First-principles data

crystal; space group; case; theory; electron-phonon coupling λ in r2SCAN, with any correction for spin-orbit coupling
ZrZn3; Pm-3m; spin-orbit: if heavy; linear response in r2SCAN; 0.61
Nb-Zn-Ga compound Nb4ZnGa9; Cmmm; spin-orbit: if heavy; linear response in r2SCAN; 0.59
ScNb2MoC3H; R3m; spin-orbit: if heavy; linear response in r2SCAN; 0.86
lithium titanium nitride LiTi4N5; I4/m; spin-orbit: if heavy; linear response in r2SCAN; 0.59
Mo4TcSiB2; I4/mcm; spin-orbit: if heavy; linear response in r2SCAN; 1.08
yttrium indium zirconium nitride Y2InZrN2; P63/mmc; spin-orbit: if heavy; linear response in r2SCAN; 0.31
Ti-Nb-Ga compound Ti3Nb3Ga2; R32; spin-orbit: if heavy; linear response in r2SCAN; 1.73
titanium iron ruthenium silicide TiFe8Ru2Si9; R-3m; spin-orbit: if heavy; linear response in r2SCAN; 0.11
C1 Na1 Nb2 S2; P63/mmc; spin-orbit: if heavy; linear response in r2SCAN; 0.60